First-principles data

- Mg2SnGeP4 in I-4, No. 82: PBEsol orientationally averaged effective hole mass (harmonic average) 0.292 m0, G_VRH 28.16 GPa, isotropic Young's modulus in the Voigt–Reuss–Hill (VRH) scheme 73.79 GPa, maximum zone-centre phonon frequency ω_max of the modelled cell 375.1 1/cm, energy of mixing ΔE_mix (reference states: MgGeP2 and MgSnP2, both in space group I-42d) 3.898 meV atom⁻¹, Poisson's ratio (Hill) 0.310
- CsTlZrBr6 in R3, No. 146: mTASK (remark: doubtful) orientationally averaged effective hole mass (harmonic average) 2.900 m0
- GeSbO2I in I4mm, No. 107: PBEsol orientationally averaged effective hole mass (harmonic average) 1.130 m0
- ScInN2 in R-3m: mTASK orientationally averaged effective hole mass (harmonic average) 0.406 m0
- Sr2Hf3O8 in C2/m, No. 12: SOGGA orientationally averaged effective hole mass (harmonic average) 2.430 m0
- Cd3ZnS3Se in R3m, No. 160: PBEsol orientationally averaged effective hole mass (harmonic average) 0.276 m0, G_VRH 19.93 GPa, isotropic Young's modulus in the Voigt–Reuss–Hill (VRH) scheme 54.04 GPa, elastic constant C11 94.25 GPa, elastic constant C12 48.05 GPa
- MgSbSe2Br in C2/m: LDA (remark: doubtful) orientationally averaged effective hole mass (harmonic average) 1.016 m0
- Rb3Sc2AlSb3H3 in R3, No. 146: PBEsol (remark: doubtful) orientationally averaged effective hole mass (harmonic average) 2.344 m0